Calculated properties

Within r2SCAN+rVV10, Al2 O6 Pb1 Sr1 in P4/mmm, #123 is found to have a volume of 10.6 Å³ per atom. Within PET-OMat-S (machine-learned potential), Sr2WO4 in I4/mmm is found to have a shear modulus (Hill average) of 41.11 GPa, a Young's modulus (Hill average) of 110.4 GPa, an elastic constant C11 of 156.4 GPa, an elastic constant C12 of 103.7 GPa, an elastic constant C13 of 80.07 GPa and an elastic constant C33 of 214.9 GPa. Within r2SCAN+SOC, TaNbC2 in P-6m2 (-2.4% biaxial strain in the (0001) plane) is found to have a volume of 11.1 Å³ per atom. Re1 V4 W3 Zr4 in C2/m, #12 (uniaxially strained by -2% along [100]) was studied in PET-OMat-S (machine-learned potential), where its volume equals 17.4 Å³ per atom. Within PBE+D3(BJ), thortveitite-type In2Si2O7 (+2.25% equibiaxial strain in (100), other strain components zero) (remark: doubtful) is found to have a hole mass (harmonic mean over directions) of 2.122 m_e. ordered In0.5Sc0.25Al0.25N in Cm, #8 (uniaxially strained by +1% along [100]) was studied in r2SCAN+rVV10, where its hole mass (harmonic mean over directions) equals 1.466 m_e, its energy relative to the unstrained cell equals 0.703 meV/atom and its uniaxial stress, positive in tension equals 1.748 GPa. Within r²SCAN, Al2 Cu1 in P-3m1, #164 (ε_biax = +1% in the (0001) plane) is found to have a density of states within about 0.2 eV of the Fermi level of 0.218 states/eV per atom, a mean Fermi velocity of 10.67 10⁵ m/s and a mean in-plane stress, positive in tension of 2.053 GPa. Ni1 Ru1 Si4 in R-3m, #166 was studied in GGA-PBEsol, where its density equals 5.423 g/cm³, its mean distance to the nearest neighbour equals 2.371 Å, its lattice constant a equals 3.827 Å, its lattice constant c equals 39.42 Å and its mean distance from the Ru site to its 8 nearest neighbours equals 2.434 Å. A sheet of ordered AlSe0.5S0.5 (keeping the Ga2SeS lattice) was studied in PET-MAD-S 1.6 (machine-learned potential) (remark: without LO-TO splitting), where its top optical phonon equals 457 cm⁻¹. C5 Cr4 Hf1 in R-3m, #166 was studied in GGA-PBEsol (remark: doubtful), where its density of states within about 0.2 eV of the Fermi level equals 0.757 states/eV per atom. V2STe2 in P-6m2 was studied in PET-OMat-S (machine-learned potential) (remark: without LO-TO splitting), where its top optical phonon equals 434 cm⁻¹. ordered Sn0.5Ge0.5O2 in Cmmm, #65 was studied in r²SCAN, where its mean electron mass equals 0.22 electron masses.